Calculated properties

TiMo3C3 in Pmma, (100) surface by DFT-r2SCAN => adsorption energy of intact H2O (r²SCAN) -0.69 eV
rocksalt MnN (1 0 0) surface in Fm-3m by DFT-r2SCAN => adsorption energy of intact H2O (r²SCAN) -0.37 eV
Cu17NiGe2 (0 0 1) surface in Pmm2 by DFT-r2SCAN => adsorption energy of intact H2O (r²SCAN) -0.57 eV
FeMn2N3 (0001) surface in P6_3/mmc by DFT-r2SCAN => adsorption energy of intact H2O (r²SCAN) -0.59 eV
Pt3Si (1 1 5) surface in P4/nmm by DFT-r2SCAN => adsorption energy of intact H2O (r²SCAN) -0.41 eV
SnCaAs2 (10-17) surface in R-3m by DFT-r2SCAN => adsorption energy of intact H2O (r²SCAN) -0.88 eV
Bi5Pb15Tl7O (10-11) surface in R3m by DFT-r2SCAN => adsorption energy of intact H2O (r²SCAN) -0.35 eV
Nb2Ta5Ge4C4 (0 0 1) surface in P2/m by DFT-r2SCAN => adsorption energy of intact H2O (r²SCAN) -0.15 eV
Ti13Sn8N7 in R-3m, (0001) surface by DFT-r2SCAN => adsorption energy of intact H2O (r²SCAN) -0.10 eV
Pd2Os2Hf3 (0 0 1) surface in I4/mmm by DFT-r2SCAN => adsorption energy of intact H2O (r²SCAN) -0.44 eV
Nb6AgBi in Cmcm, (010) surface by DFT-r2SCAN => adsorption energy of intact H2O (r²SCAN) -0.31 eV
MoCo2N3 (0 3 1) surface in Imm2 by DFT-r2SCAN => adsorption energy of intact H2O (r²SCAN) -0.32 eV
Ni5N (0 1 0) surface in Cmmm by DFT-r2SCAN => adsorption energy of intact H2O (r²SCAN) -0.21 eV
η-Hf3N2 (01-15) surface in R-3m by DFT-r2SCAN => adsorption energy of intact H2O (r²SCAN) -0.87 eV
NbRh4Ge in P4/mmm, (001) surface by DFT-r2SCAN => adsorption energy of intact H2O (r²SCAN) -0.21 eV
V4C3S2 (0001) surface in P-3m1 by DFT-r2SCAN => adsorption energy of intact H2O (r²SCAN) -0.10 eV